Simulation summary

formula & case & theory & remark & Arrhenius activation energy referenced to the adsorbed state at 250 °C [eV] & log10 k_fwd (k_fwd in s⁻¹, adsorbed reactant) at 250 °C & decadic logarithm of the reverse reaction rate constant, k in s⁻¹, at 250 °C & Arrhenius activation energy for product desorption into the gas phase at 250 °C [eV] & lg(k_des/s⁻¹) for gaseous product desorption, T = 250 °C & log10 of the reaction probability at 250 °C \\
\hline
non-crystalline SiO2 with 4.1 surface OH groups per square nanometer & reaction O-H* + Ru(EtCp)(NC4H4) → O-Ru(EtCp)* + pyrrole (Ru(EtCp)(NC4H4) = (ethylcyclopentadienyl)(pyrrolyl)ruthenium) at a full inhibitor layer of acetic acid (bound by AcOH + OH* → C2H3O2* + H2O; 3.4 per nm²), less one molecule per cell,, in-plane cell area 1.45 nm², pressure of the gas 10 Pa & transition-state theory on HSE06-D3(BJ)//r2SCAN+rVV10 & not checked against measurements; one patch of a glass that a learned potential made; the slab has a lower form; with estimated vibrations & 1.59 & -3.2 & 9.2 & 0.50 & 12.9 & -11.3 \\